Computed values

Q: What does PBE0@PBE give for SnWO5 (Pmn21) (at 6 GPa)?
A: The theoretical energy gap is 3.18 eV.

Task: estimate the DFT-PBEsol result for ZrWMo2N4 (P2/m, #10) (at 1.5 GPa).
Answer: cell volume per atom 10.3 A^3/atom

Q: What does RPBE give for GeZrSi2O8 (I-4m2, #119)?
A: The average electron effective mass is 0.39 mₑ.

Task: estimate the DFT-r2SCAN result for Zr3TiN4 (Pm-3m).
Answer: ν (Hill average) 0.244, speed of sound (longitudinal, polycrystalline) 8.465 km s⁻¹, transverse wave speed cT in a polycrystalline solid 4.924 km s⁻¹ and elastic-constant Debye temperature TD 719.6 K

Task: estimate the LAK result for Sn2PbSi (Pmm2, #25) ((001) biaxial strain, ε = -0.75%).
Answer: cell volume per atom 34.5 A^3/atom

Task: estimate the DFT-r2SCAN result for LaBiAl2O6 (I-42m, #121).
Answer: cell volume per atom 10.8 A^3/atom

Task: estimate the DFT (LDA) result for a freestanding sheet of ZrSSe.
Answer: directional harmonic mean hole mass ⟨1/mh*⟩⁻¹ 0.170 mₑ

Q: What does SevenNet-0 (machine-learned potential) give for Mg2Ge2N3Cl3 (R3) (+2.4% biaxial strain in the (10-10) plane)?
A: The strain energy is 6.498 meV/atom and the average of the two in-plane principal stresses (tension taken as positive) is 2.536 GPa.